1. NiCoO(CN2) (space group Pmn21): DFT-r2SCAN maximum local magnetic moment 2.42 μB, saturation magnetisation μ_0M_s 0.00 T, energy of the lowest non-ferromagnetic order relative to the ferromagnetic state -109 meV per magnetic atom
2. LiNbO3-type magnesium metastannate: DFT-r2SCAN incompressibility 175 GPa